Formula & Case & Method & Remark & Subl. entropy (298 K, 1 bar) [J/(mol K)] \\
\hline
solid Sn(C7H5O2)2(Me)2 (C7H5O2 has SMILES O=c1cccccc1[O-]) & molecular solid crystallizing in P21/c, primitive cell containing 4 formula units & rev-vdW-DF2 & this method missed its lab check on differences between like compounds; probably too high, as the crystal has no thermal expansion or disorder & 245 \\